DFT results

According to r²SCAN ΔSCF on r²SCAN+rVV10 geometries, an O atom (in OH; bonded to H, and to Si and Ti of the surface; donating an H bond to O) of reacted H2O2 (split into OH (on Ti) and OH (on Si and Ti)) on clean C54-TiSi2(001) (adsorbed at an areal density of 0.64/nm²) (remark: not checked against measurements; the thin slab distorts; the surface is metastable, as it has a lower form; other products may be lower) has an O 1s BE shift from O bonded to H and O in H2O2 vapor, with the adsorbate-free surface's WF added of -4.80 eV, an initial-state part of the O 1s shift (relative to O bonded to H and O in gaseous H2O2, after adding the adsorbate-free surface's work function) of -0.84 eV and a final-state (screening) part of the O 1s shift (relative to O bonded to H and O in gaseous H2O2, after adding the adsorbate-free surface's work function) of -3.96 eV.